Formula; Symmetry; Case; Method; Remark; Result
the reaction Al(hfac)* → Al* + hfac* on Rh(211); -; hfac: hexafluoroacetylacetonate; r²SCAN+rVV10//rev-vdW-DF2; "this method puts whole depositions too far uphill; the slab's lower magnetic state isn't used"; reaction energy relative to isolated adsorbed species, without coadsorbate interactions 1.06 eV
NbSn2; Fddd; structure optimized with r2SCAN, axes chosen so that c > b > a; PBEsol + Boltzmann transport with a constant relaxation time; "the same calculation in r2SCAN missed its lab check on Hall coefficients for a constant mean free path; a component's sign depends on the scattering that is assumed"; "ordinary Hall coefficient R_0 at 295 K in a weak field parallel to a (negative for electron-like carriers) -7.83 ×10⁻¹⁰ m³/C; ordinary R_H at 295 K (H ∥ b, low-field limit, negative if electron-like) -5.93 ×10⁻¹⁰ m³/C; weak-field ordinary Hall constant at 295 K for a c-axis field (positive if hole-like) -3.69 ×10⁻¹⁰ m³/C; 295 K ordinary Hall coeff. (low field, avg. over directions, − for electrons, + for holes) -5.81 ×10⁻¹⁰ m³/C"
Mo(110) with a (2×1) overlayer of 0.5 ML O in threefold hollow sites; -; "reaction BuSH → SBu* + H* (by S-H scission, on the surface's metal atoms; BuSH = butanethiol), slab cell with a surface area of 1.12 nm²"; rev-vdW-DF2//r²SCAN+rVV10; r2SCAN+rVV10 missed its lab check on barriers; "transition-state energy relative to the adsorbed state 0.35 eV; E_TS relative to the separated reactants -0.94 eV"
reactant complex of the gas-phase reaction HfCpCl3 + cyclo[OSiH2OSiH2] → Hf(OSiH2OSiH2Cl)CpCl2; -; "singlet; second reactant: a molecular model of a siloxane ring of two Si; surface modeled: silica"; r²SCAN-D4//ωB97X-D3(BJ); not checked against measurements; enthalpy relative to the separated reactants at 298 K -65.1 kJ mol⁻¹
ferroelectric Pca2_1 Hf0.5Zr0.5O2(111) film sandwiched between Ru(0001) electrodes under short-circuit conditions; -; 6 cation planes thick, ordered alloy, hcp Ru strained to fit the film, abrupt single-domain model, polarization counted from cubic fluorite, with 1/2 O added and 1/2 H added for each outermost cation at its top interface; LDA on r²SCAN+rVV10 geometries; not checked against measurements; "change in mean electron barrier of both interfaces on polarization reversal (P_up − P_down) 0.10 eV; energy of the up-polarized state relative to the down-polarized state -0.51 J/m²"
bixbyite indium sesquioxide; -; Ga_{In}, indium site of S6 point symmetry, defect with charge +2 e; r2SCAN; -; Ga displacement from the ideal lattice site 0.33 Å
the gas-phase reaction SiH2(CH3)2 → Si(CH3)2 + H2; -; -; RPBE//PBE0-D3(BJ); the same calculation in ωB97M-V missed its lab check on main-group barriers; activation enthalpy of an individual reaction step at 298 K 244.5 kJ mol⁻¹
the gas-phase dissociative electron attachment e⁻ + triazole → C2H2N3⁻ (SMILES C1=NC=N[N]1) + H; -; parent molecule: 1,2,4-triazole; CCSD(T)//ωB97X-D3(BJ); not checked against measurements; thermochemical threshold at 0 K 1.24 eV
O_i defect in amorphous In-Ga-Zn oxide, cation ratio In:Ga:Zn = 2:3:1; -; averaged over sites; HSE06 (relaxed in HSE06); "a learned potential made the glass; not checked against measurements, and a related check on crystals missed; the RPA puts such levels lower in energy"; (0/2-) charge transition level below the CBM 1.14 eV
Si-terminated NiSi2(111) with an adlayer of CH3C; -; lateral cell area: 1.15 nm²; rev-vdW-DF2; "not checked against measurements; the surface itself rearranges; lies above a mixture of thinner and denser layers in rev-vdW-DF2"; mean formation energy per adsorbate at 3.5 per nm², against CH4(g) and H2(g) 2.39 eV
khatyrkite (copper dialuminide); -; P_{Cu}; PBEsol; not checked against measurements; "algebraically smallest eigenvalue of P_ij, the elastic dipole tensor (positive if the crystal expands) 0.7 eV; second-largest principal component of the elastic dipole tensor (positive if the defect expands the lattice) 0.7 eV; highest principal component of the elastic dipole tensor, P_max (positive for expansion of the host) 6.0 eV"
Ge dangling bond backed by two Si and one Ge near the interface of SiO2 on relaxed Si0.75Ge0.25(001); -; 0.9 Å into the Si0.75Ge0.25 from interface 1, Fermi level at the VBM of Si0.75Ge0.25, against H2 molecules; r2SCAN; "one site in one model; a lower electronic state wasn't relaxed; not checked against measurements"; defect formation energy at charge +1, measured from the H-passivated configuration of the site 1.33 eV
titanium; P6_3/mmc; (0001) I1 intrinsic stacking fault, 3% compressive strain normal to the plane, including the work done against the constant normal stress; RPBE on r²SCAN geometries; not checked against measurements; planar fault energy 188 mJ/m²
a-Si3N4 surface bearing 4.3 NH2 groups and 4.3 NH groups per nm²; -; "bis(cyclopentadienyl)dihydridomolybdenum adsorbed on a full inhibitor layer of acetylacetone (enol) (bound by Hacac + NH2* → C5H7O2* + NH3; 3.4 per nm²), slab cell with a surface area of 1.16 nm²"; transition-state theory on optB88-vdW//r²SCAN+rVV10; "not checked against measurements; one patch of a glass that a learned potential made; the slab has a lower form; with estimated vibrations"; "Arrhenius activation energy E_a,des for desorption of the intact molecule, T = 250 °C 0.71 eV; log10 of the molecular desorption rate constant in s⁻¹ at 150 °C 8.6; log10 of the molecular desorption rate constant in s⁻¹ at 250 °C 10.2; log10 of the molecular desorption rate constant in s⁻¹ at 350 °C 11.3"
splitting of Ti(HI)NI2* into TiNI2* + HI* on the mixed nitrogen/titanium-terminated TiN(100) surface; -; -; harmonic transition-state theory on RPBE//rev-vdW-DF2; a bond is so stretched that an adsorbate may be little more than its pieces; "log10(k_1/s⁻¹), forward step, T = 200 °C 10.3; log10(k_1/s⁻¹), forward step, T = 300 °C 10.6; log10(k_1/s⁻¹), forward step, T = 400 °C 10.9"
gaseous RhBr4⁻; -; triplet, anion of: rhodium tetrabromide; PBE0-D3(BJ)//ωB97X-D3(BJ); a ground state's spin is unsure; singlet–triplet electronic energy gap (E_S − E_T) 0.25 eV
bare α-Al2O3(0001); -; recoil ejection of Al from the surface, Al bonded to 6 O atoms of the slab and 1.01 Å lower than the highest atom, initial velocity along the outward normal, 1.37 nm² supercell, T = 0 K; RPBE on r²SCAN geometries; not checked against measurements; unrelaxed removal energy of neutral Al (all atoms fixed) 14.77 eV
indium gallium zinc oxide; P2/m; F_{i}–Sn_{Ga}, Ga and Zn ordered in rows, charge +1, spin 1/2, about Cs symmetry, nucleus: Ga with 5 O at 1.90 to 2.01 Å, 2.01 Å from the atom with the most spin; r²SCAN on HSE06 geometries; "the isotropic part lacks core polarization; in a test radical the isotropic part was over 25% off the all-electron value"; "Fermi contact term for ⁶⁹Ga -102 MHz; dipolar hyperfine coupling T(⁶⁹Ga) (A∥ = A_iso + 2T) -2.22 MHz"
CoSi2(111) without adsorbates, its outer trilayer consisting of one Co plane between two Si planes; -; "C atom (bonded to 3 H and C; one of 6 alike) of intact adsorbed SiH2(NHtBu)2, surface coverage 0.91 nm⁻²"; r²SCAN+rVV10; at best metastable, as a reacted form is lower; "bond distance R(C–H) 1.09 Å; C–C bond length 1.52 Å; height z (z = 0 at the top heavy atom of the adsorbate-free surface) 3.1 Å"
gas-phase abstraction TiCpCl3 + SiH3 → TiCpCl2 + SiH3Cl; -; -; CCSD(T)//ωB97X-D3(BJ); the same calculation in ωB97M-V missed its lab check on transition metals' reaction enthalpies; 298 K reaction enthalpy -99.2 kJ mol⁻¹
gas-phase electron-impact dissociative ionization CdCl + e⁻ → Cd⁺ + Cl + 2e⁻; -; -; PBE0-D3(BJ)//ωB97X-D3(BJ); not checked against measurements; thermochemical threshold at 0 K 10.78 eV
gaseous ZrCl3(O2CH); -; name: trichloro(formato)zirconium; binary-encounter-Bethe (BEB) theory on Hartree-Fock orbitals with an ωB97M-V threshold; "not checked against measurements; Hartree-Fock's electronic state may differ from DFT's"; "total electron ionization cross section at 12 eV 0.0470 Å²; total electron ionization cross section at 15 eV 1.23 Å²; total electron ionization cross section at 20 eV 4.88 Å²; total electron ionization cross section at 30 eV 10.1 Å²; total electron ionization cross section at 50 eV 14.8 Å²; total electron ionization cross section at 70 eV 16.0 Å²"
hP12-tungsten diboride; P6_3/mmc; -; RPBE//rev-vdW-DF2; not checked against measurements; enthalpy of formation -0.3 eV per atom
gas-phase dissociation AlCl2(StBu)⁻ → AlCl2 + StBu⁻; -; -; ωB97M-V//ωB97X-D3(BJ); not checked against measurements; fragmentation energy at 0 K 2.79 eV
Ag2ScAl; Fm-3m; -; r2SCAN; not checked against measurements; "Sharvin conductance per unit area through the (001) plane 0.505 ×10¹⁵ S/m²; Sharvin conductance per unit area through the (110) plane 0.521 ×10¹⁵ S/m²; Sharvin conductance per unit area through the (111) plane 0.557 ×10¹⁵ S/m²; ballistic conductance per area, mean over all planes 0.530 ×10¹⁵ S/m²"
F-43m phase of GaAs with Be-for-Ga substitution at 6.25% of the Ga positions (doping level 1.4×10²¹ cm⁻³); -; periodically repeated neutral dopants, lattice constants fixed at the undoped r2SCAN values, no SOC; LAK on r²SCAN geometries; not checked against measurements; Ω_cell × rms hole–dopant matrix element M_kk′ for k and k′ 0.78 Å⁻¹ apart at 0.29 eV from the band edge 14 eV Å³
B4 ZnO with 2.08 uncompensated O vacancies per 100 O sites; -; relaxed lattice, Zn48O47 simulation cell; LDA; not checked against measurements; kt² 7.0 %
gas-phase dissociative ionization e⁻ + AlMe3(NMe3) → AlMe3⁺ + NMe3 + 2 e⁻; -; -; PBE0-D3(BJ)//ωB97X-D3(BJ); not checked against measurements; thermochemical threshold at 0 K 9.89 eV
Ni/Si-terminated NiSi(010) with one Si atom in the outermost plane replaced by Pt; -; b < a < c setting; r²SCAN+rVV10 on rescaled rev-vdW-DF2 geometries; the same calculation in rev-vdW-DF2 missed its lab check on pure metals; "formation energy of substitutional Pt on the Si site (referenced to the elemental solids) 0.54 eV; E_segr from a like site at 5.0 Å depth to this site (negative if exothermic) -1.07 eV"
GeH4 adsorbed on fluorinated monoclinic HfO2(001) with 7.6 bridging F per nm²; -; molecular adsorption, coverage 0.95 nm⁻²; HSE06-D3//r²SCAN+rVV10; "not checked against measurements; one of several forms of this termination; the surface is metastable, as it has a lower form"; adsorption energy (negative if bound) -0.50 eV
gaseous ClNO2⁻; -; doublet, much stretched, anion of: nitryl chloride; ωB97X-D3(BJ); -; "harmonic frequency ω_1 (of 6 modes, lowest first) 121 cm-1; harmonic frequency ω_2 (of 6 modes, lowest first) 150 cm-1; harmonic frequency ω_3 (of 6 modes, lowest first) 178 cm-1; harmonic frequency ω_4 (of 6 modes, lowest first) 749 cm-1; harmonic frequency ω_5 (of 6 modes, lowest first) 1357 cm-1; harmonic frequency ω_6 (of 6 modes, lowest first) 1660 cm-1"
HgZr3; Pm-3n; r2SCAN-relaxed structure; HSE06; -; "Sharvin conductance per unit area through the (001) plane 0.420 ×10¹⁵ S/m²; Sharvin conductance per unit area through the (110) plane 0.433 ×10¹⁵ S/m²; Sharvin conductance per unit area through the (111) plane 0.431 ×10¹⁵ S/m²"